DFT results

BaN3Cl (space group No. 11), Vac_N⁰ center (2-fold site), 30 atoms/cell
functional: HLE16
remark: doubtful: the result may have an error that comes from the set-up or the analysis
maximum local spin moment: 0.297 μB

InAlCoZr3Hf3 (space group No. 174)
functional: rSCAN
near-Fermi-level density of states (DOS, window half-width ≈ 0.4 eV): 0.947 states/eV per atom

In2Au3Pd2, slab cut parallel to the (100) plane, thickness t ≈ 9 Å (ordered-cell indices), Sn substitution at the outermost Pd sites
functional: mBEEF
E_vac − EF: 4.50 eV

Pd5RuGeSi2 (space group No. 38)
functional: rev-vdW-DF2
near-Fermi-level density of states (DOS, window half-width ≈ 0.2 eV): 0.463 states/eV per atom

Ni2PdFe2Mn (space group No. 123), (110) surface, 5.5 Å slab
functional: DFT (PBEsol)
magnetization M: 1.90 μB per atom

Ti4Co3 (space group P63/m)
functional: vdW-DF-cx
near-Fermi-level density of states (DOS, window half-width ≈ 0.4 eV): 0.710 states/eV per atom

U3Cu4Ge4 (space group C2/m)
functional: DFT (PBEsol)
near-Fermi-level density of states (DOS, window half-width ≈ 0.4 eV): 1.597 states/eV per atom
spin polarisation near the Fermi level: 75.21 %
maximum local spin moment: 1.992 μB

NaHCN2 (space group No. 57)
functional: hybrid DFT (HSE06)
theoretical largest energy gap near the Fermi level: 5.428 eV
theoretical electronic gap between occupied and empty levels: 5.428 eV

niobium monoxide (NbO) (space group No. 221), Pb_Nb center, 1-in-12 replacement
functional: v2-sregTM
near-Fermi-level density of states (DOS, window half-width ≈ 0.4 eV): 0.389 states/eV per atom

Ta5Te4 (space group I4/m)
functional: hybrid DFT (HSE06)
theoretical electronic band gap: 0.00 eV

Zn2CaSi2 (space group No. 139)
functional: DFT (PBEsol)
ΔEf: -0.33 eV/atom

TaWGe (space group P-62m)
functional: DFT (r2SCAN)
ΔEf: -0.15 eV/atom

palladium(II) oxychloride (Pd2OCl2) (space group No. 141)
functional: DFT (PBEsol)
me*: 1.19 m0

ordered Hf0.75Zr0.25Cl2 (space group No. 8)
functional: rVV10
ΔEf: -1.73 eV/atom

Bi3AsSe3 (space group No. 11)
functional: optB86b-vdW
remark: doubtful: it includes the strain energy of another functional's geometry
ΔEf: -0.22 eV/atom

ScHfZr6 (space group P-6m2), neutral Zr vacancy (site 2 of 2), 24-atom cell, from the pure elements
functional: DFT (r2SCAN)
formation enthalpy: 2.59 eV

Ag5MgSr (space group No. 119), Sr_i⁰ center, 28 atoms/cell
functional: DFT (r2SCAN)
near-Fermi-level density of states (DOS, window half-width ≈ 0.4 eV): 0.320 states/eV per atom

K6O2Se (space group No. 162), (11-20) surface, 3.4 Å slab
functional: hybrid DFT (HSE06)
ionisation energy: 2.92 eV

WSSe (space group No. 62)
functional: r2SCAN+D3(BJ)
hole effective mass (harmonic mean over directions): 0.755 m0

Pd3S (space group Cmcm), Bi substituting for Pd (9-fold site), 1 in 24
functional: PET-OMat-S (machine-learned potential)
substitutional energy: 0.43 eV

CaCuSn (space group Pnma), Pb substituting for Sn, 1 in 8
functional: DFT (PBEsol)
near-Fermi-level density of states (DOS, window half-width ≈ 0.4 eV): 0.420 states/eV per atom

TlCdZrF7 (space group Cmcm), neutral F vacancy (site 4 of 4), 40-atom cell
functional: DFT (PBEsol)
remark: doubtful: a label or description may not fit the structure that was computed
theoretical largest energy gap near the Fermi level: 3.373 eV
theoretical electronic gap between occupied and empty levels: 0.447 eV

MoCo8 (space group I4/mmm), neutral Mo-on-Co antisite (next to 10 Co and 2 Mo), 27-atom cell, Co-rich
functional: r2SCAN+rVV10
remark: doubtful: it includes the strain energy of another functional's geometry
formation enthalpy: -0.74 eV

GaIrSrO6 (space group No. 149), (11-20) surface, 5.1 Å slab
functional: DFT (PBEsol)
theoretical electronic band gap: 0.84 eV